Calculated properties

| Compound | System | Method | Remark | Result |
|---|---|---|---|---|
| hydroxylated α-quartz SiO2(0001) (9.7 geminal silanols/nm²) | etch step (*O)2SiF2 + CH2F2(g) → (*O)SiF3 + *OCH2F (CH2F2 breaking the Si-O back bond), 1.44 nm² surface cell | r2SCAN+rVV10 | - | final-state length of the newly formed Si–F bond 1.59 Å; final-state length of the newly formed O–C bond 1.37 Å |
| Si(100)-(2×1):H with one H per dimer atom | etch step (*Si)2(*SiH)SiF + HF(g) → (*Si)2SiF2 + *SiH2 (HF breaking the Si-Si dimer bond; doped with As; As in place of a subsurface Si, two bonds from the site), 1.18 nm² surface cell | r2SCAN+rVV10 | a state is metallic, and so sensitive to the k-mesh; for very heavy doping, and the dopant's effect is uncertain by about 0.1 eV | final-state length of the newly formed Si–F bond 1.60 Å; final-state length of the newly formed Si–H bond 1.48 Å |